Simulation summary

When MgCd3S3Te [Cm] is calculated with r2SCAN, the a is 27.80 Å, the cell length b is 4.250 Å and the unit-cell parameter c is 7.332 Å.
We ran r2SCAN on Zn substituting for Ge in Fe6AlGe [P4/mmm] (1 in 4) and found that its a is 3.642 Å, its unit-cell parameter c is 7.289 Å, its average distance from the dopant site to its 12 nearest neighbors is 2.571 Å and its relative change in volume per atom is -0.542 %.
When Hf5Zr2N7 [I4/mmm] is calculated with r2SCAN, the a is 3.213 Å and the unit-cell parameter c is 31.79 Å.
When Au2Cu13 [P-1, No. 2] is calculated with r2SCAN, the a is 5.765 Å, the cell length b is 5.824 Å and the unit-cell parameter c is 6.373 Å.
When a magnesium substitutional on germanium (Mg_Ge) in chalcopyrite cadmium germanium arsenide [I-42d, No. 122] (1/8 substitution) is calculated with r2SCAN, the a is 5.943 Å, the unit-cell parameter c is 11.55 Å, the average distance from the dopant site to its 4 nearest neighbors is 2.578 Å and the relative change in volume per atom is 0.966 %.
We ran r2SCAN on In4Ga3P7 [R3m, No. 160] and found that its a is 4.037 Å and its unit-cell parameter c is 69.55 Å.
When HfZr2MoC4 [R3m, No. 160] is calculated with r2SCAN, the a is 3.252 Å and the unit-cell parameter c is 31.82 Å.
When an antimony substitutional on sulfur (Sb_S) in palladium phosphide sulfide (PdPS) [Pbcn, No. 60] (1/16 substitution) is calculated with r2SCAN+D3(BJ), the a is 13.28 Å, the cell length b is 5.711 Å, the unit-cell parameter c is 5.733 Å, the average distance from the dopant site to its 3 nearest neighbors is 2.513 Å and the relative change in volume per atom is 0.722 %.
We ran r2SCAN on a beryllium substitutional on silicon (Be_Si) in ditantalum silicide (Ta2Si) [I4/mcm, No. 140] (Be doping level: 6.25%) and found that its a is 6.165 Å, its unit-cell parameter c is 5.031 Å, its average distance from the dopant site to its 10 nearest neighbors is 2.565 Å and its relative change in volume per atom is -0.484 %.
When Br substituting for Cl in Rb2PdF2Cl2 [Cmmm] (1 in 8) is calculated with HSE06, the a is 8.421 Å, the cell length b is 10.75 Å, the unit-cell parameter c is 4.040 Å, the mean dopant–nearest-neighbour distance is 2.435 Å and the relative change in volume per atom is 0.773 %.
We ran r2SCAN on a cadmium substitutional on gallium (Cd_Ga) (site 2 of 2) in monoclinic gallium(III) selenide (1/20 substitution) and found that its a is 6.750 Å, its cell length b is 11.85 Å, its unit-cell parameter c is 6.670 Å, its average distance from the dopant site to its 4 nearest neighbors is 2.637 Å and its relative change in volume per atom is 0.592 %.
We ran r2SCAN on Pb substituting for Ge in Heusler FeCo2Ge [Fm-3m] (12.5% Pb) and found that its a is 5.753 Å, its average distance from the dopant site to its 8 nearest neighbors is 2.591 Å and its relative change in volume per atom is 2.699 %.
When Rh5In6 [Immm, No. 71] is calculated with r2SCAN, the a is 4.545 Å, the cell length b is 6.253 Å, the unit-cell parameter c is 13.63 Å, the crystallographic density Dx is 10.31 g/cc, the mean nearest-neighbor separation is 2.745 Å and the separation of the closest pair of atoms is 2.739 Å.
We ran PBEsol on NiSb7Te6 [Cm] (far pair) and found that its a is 14.49 Å, its cell length b is 8.368 Å, its unit-cell parameter c is 14.01 Å and its shortest Ni–Ni distance is 5.269 Å.
We ran r2SCAN on YRh3B2 [P6/mmm] and found that its a is 5.386 Å and its unit-cell parameter c is 3.124 Å.
We ran r2SCAN on a mercury substitutional on gold (Hg_Au) in Ba2Pd4AuGe3 [P-4m2, No. 115] (1/4 substitution) and found that its a is 4.581 Å, its unit-cell parameter c is 10.26 Å, its average distance from the dopant site to its 4 nearest neighbors is 2.732 Å and its relative change in volume per atom is 0.506 %.